Simulation summary

Ca4Cu3AuGa2 [Cm], -1% biaxial strain in the (001) plane by DFT-HSE06 → mean density of states in a window of roughly ±0.2 eV centred on E$_F$ 0.354 states/eV per atom, total energy per atom referenced to zero strain 1.518 meV per atom, mean in-plane normal stress in the tension-positive convention -1.156 GPa
Pb$_2$FeO$_2$F$_2$ [I4/mmm] by r²SCAN-L → mean density of states in a window of roughly ±0.2 eV centred on E$_F$ 0.241 states/eV per atom, degree of spin polarisation around E$_F$ -73.28 %, highest spin magnetic moment among all atomic sites 3.283 μB
Au-Sn-In compound AuSnIn$_2$ [Pm] by N12 → mean density of states in a window of roughly ±0.2 eV centred on E$_F$ 0.350 states/eV per atom, Fermi-surface average of v$_F$ 9.107 10⁵ m/s
Cd$_5$S$_2$SeTe$_2$ [C2/m] by DFT-PBEsol → mean density of states in a window of roughly ±0.2 eV centred on E$_F$ 0.164 states/eV per atom
Mn-In compound MnIn [P4/mmm] by DFT-PBEsol → mean density of states in a window of roughly ±0.2 eV centred on E$_F$ 0.642 states/eV per atom, Fermi-surface average of v$_F$ 4.237 10⁵ m/s, degree of spin polarisation around E$_F$ -23.87 %, highest spin magnetic moment among all atomic sites 2.887 μB
NaPVO4 [I-4] by DFT (LDA) → mean density of states in a window of roughly ±0.2 eV centred on E$_F$ 0.721 states/eV per atom, degree of spin polarisation around E$_F$ 99.98 %, highest spin magnetic moment among all atomic sites 2.520 μB
Nb-Au compound NbAu$_5$ [Cmmm] by WC (remark: doubtful: the average over energy may be far from the value at the Fermi level itself, and can even change the other way) → mean density of states in a window of roughly ±0.2 eV centred on E$_F$ 0.864 states/eV per atom
Mn3FeRh2 [P4/mmm] by OFR2 → mean density of states in a window of roughly ±0.2 eV centred on E$_F$ 0.672 states/eV per atom, degree of spin polarisation around E$_F$ 80.99 %, highest spin magnetic moment among all atomic sites 3.473 μB
NiCoO$_2$ (nickel cobalt oxide) [R-3m] by DFT-r2SCAN (remark: doubtful: a missing or small moment may come from starting with too little spin, or none) → mean density of states in a window of roughly ±0.2 eV centred on E$_F$ 0.202 states/eV per atom, Fermi-surface average of v$_F$ 4.105 10⁵ m/s
Mo2GaC MAX phase [P63/mmc], -2% uniaxial strain along [1-100] by LAK → mean density of states in a window of roughly ±0.2 eV centred on E$_F$ 0.501 states/eV per atom
YCoC$_2$ (yttrium cobalt carbide) [Amm2] by optB88-vdW → mean density of states in a window of roughly ±0.2 eV centred on E$_F$ 0.394 states/eV per atom, Fermi-surface average of v$_F$ 2.285 10⁵ m/s
GaAl$_3$N$_3$Bi [P3m1] by DFT-HSE06 → mean density of states in a window of roughly ±0.2 eV centred on E$_F$ 0.096 states/eV per atom
Hf$_4$AgZnN$_2$ (hafnium silver zinc nitride) [P-6m2] by PBEsol+SOC → mean density of states in a window of roughly ±0.2 eV centred on E$_F$ 0.491 states/eV per atom
Au-In compound AuIn$_2$ [Fm-3m], uniaxial ε_[111] = +1.6%, ε$_⊥$ = 0 by DFT-PBEsol → mean density of states in a window of roughly ±0.2 eV centred on E$_F$ 0.348 states/eV per atom, Fermi-surface average of v$_F$ 11.45 10⁵ m/s, total energy per atom referenced to zero strain 1.318 meV per atom, uniaxial stress σ (positive in tension) 1.396 GPa
GeP [R3m], at the lattice parameters of SiP by r²SCAN+D3(BJ) → mean density of states in a window of roughly ±0.2 eV centred on E$_F$ 0.020 states/eV per atom
Hf-W-Pt compound Hf$_2$W$_3$Pt [R-3m] by MS2 → mean density of states in a window of roughly ±0.2 eV centred on E$_F$ 0.837 states/eV per atom
Ta2MoCB2 [Pm] by DFT-PBEsol → mean density of states in a window of roughly ±0.2 eV centred on E$_F$ 0.364 states/eV per atom, G$_{VRH}$ 161.7 GPa, polycrystalline Young's modulus (Hill) 407.2 GPa, directionally averaged bare plasma frequency 3.171 eV, direction-averaged resistivity scaling figure of merit (ρ$_{0λ}$) 19.29 10⁻¹⁶ Ω m², VRH Poisson's ratio 0.259
Sc$_2$Te (scandium telluride) [I4/mmm], biaxially strained by -3% in the (001) plane by DFT-r2SCAN → mean density of states in a window of roughly ±0.2 eV centred on E$_F$ 0.794 states/eV per atom, total energy per atom referenced to zero strain 18.81 meV per atom, mean in-plane normal stress in the tension-positive convention -4.742 GPa
HgCrF6 [R-3] by LDA+SOC → mean density of states in a window of roughly ±0.2 eV centred on E$_F$ 0.804 states/eV per atom, highest spin magnetic moment among all atomic sites 1.846 μB, largest absolute orbital contribution to an atom's magnetic moment 0.087 μB
Ba2CuAgGe6 [Amm2] by rev-vdW-DF2 → mean density of states in a window of roughly ±0.2 eV centred on E$_F$ 0.277 states/eV per atom
Mn2CoIn [F-43m] by DFT (LDA) (remark: not the ground state) → mean density of states in a window of roughly ±0.2 eV centred on E$_F$ 0.861 states/eV per atom, Fermi-surface average of v$_F$ 2.705 10⁵ m/s, degree of spin polarisation around E$_F$ -37.31 %, highest spin magnetic moment among all atomic sites 3.298 μB
V-Ga-Sn compound V$_4$GaSn [P4/mmm], at the lattice parameters of V$_4$GaGe by DFT-r2SCAN → mean density of states in a window of roughly ±0.2 eV centred on E$_F$ 0.612 states/eV per atom
Ti2AlCu [P4/mmm], on the lattice of Ti2AlAg by DFT-PBEsol → mean density of states in a window of roughly ±0.2 eV centred on E$_F$ 1.240 states/eV per atom, Fermi-surface average of v$_F$ 2.938 10⁵ m/s, highest spin magnetic moment among all atomic sites 0.000 μB
LiZrSe$_2$ (lithium zirconium selenide) [P-3m1], under uniaxial strain of +1.5% in the [0001] direction by DFT-PBEsol → mean density of states in a window of roughly ±0.2 eV centred on E$_F$ 0.389 states/eV per atom, Fermi-surface average of v$_F$ 5.383 10⁵ m/s, total energy per atom referenced to zero strain 1.049 meV per atom, uniaxial stress σ (positive in tension) 1.193 GPa